Task: estimate the HSEsol result for CuAs2O4 (P42/mbc).
Answer: spin moment of Cu 0.75 μB

Task: estimate the r2SCAN+U result for CuHgSe₂O₆ (P2₁/c, #14).
Answer: spin moment of Cu 0.71 μB